First-principles data

Compound	System	Theory	Remark	Q_Bader of O (ground state) [e]	net Bader charge of the core-ionized oxygen atom, core-hole charge included [e]	Bader electrons gained by the adsorbate upon core-hole creation (overestimates the charge transfer)	Difference between the highest and lowest initial-state O 1s shifts of like atoms [eV]
(101) surface of α-cristobalite SiO2 with a single-silanol density of 4.9 nm⁻²	O atom (in C12H29HfO4; bonded to C and Hf; one of 3 alike) of reacted Hf(OiPr)4 (turned into C12H29HfO4 (with H from the slab, on O)), 0.61 nm⁻² coverage	r2SCAN on r2SCAN+rVV10 geometries	other products may be lower	-1.21	-0.70	0.11	0.26